Simulation summary

r2SCAN meta-GGA gives Ga2MgS4 in I-4 a net magnetic moment of 0.00 μB per atom.
r2SCAN meta-GGA gives B2W3 in Cmmm a net magnetic moment of 0.00 μB per atom.
r2SCAN+rVV10 predicts that GaSe2Y in R-3m has a net magnetic moment of 0.00 μB per atom.
r2SCAN meta-GGA gives Ba2Cu3Si in P6/mmm a net magnetic moment of 0.00 μB per atom.
r2SCAN+rVV10 gives NaNiP in P4/nmm a net magnetic moment of 0.00 μB per atom.
r2SCAN meta-GGA gives CoSb2U in P4/nmm (remark: the magnetic order is undecided) a net magnetic moment of 0.25 μB per atom.
r2SCAN meta-GGA gives AlBaPdSr in P3m1 a net magnetic moment of 0.13 μB per atom.
r2SCAN meta-GGA predicts that B6Rh8Sr3 in Fmmm has a net magnetic moment of 0.00 μB per atom.
r2SCAN+rVV10 gives HgCdO2 in R-3m a net magnetic moment of 0.00 μB per atom.
r2SCAN+rVV10 gives N7Na2Zr6 in P-3m1 a net magnetic moment of 0.00 μB per atom.
r2SCAN meta-GGA predicts that In4Rh4Y in R-3m has a net magnetic moment of 0.00 μB per atom.
HSE06+D3 predicts that ilmenite-type O3SnTi in R-3 has a net magnetic moment of 0.00 μB per atom.